Simulation summary

## alpha-cristobalite SiO₂ (101) surface carrying 4.9 × 10¹⁴ single silanols/cm², band of the skeletal bend at CH bonded to two C and Hf (the lower in wavenumber of 2 such; 2 modes per cell) at the reacting site after the step O-Hf(C5H5)(NMe2)2* → O-HfH(C5H5)(NMe2)* + MeN=CH2 (earlier: HfCp(NMe2)3 binds at O-H and loses NMe2 as HNMe2), 1.6 nm² supercell
r2SCAN+rVV10 results
remark: the product may have lower forms
contrib. of named motion to band: 72 %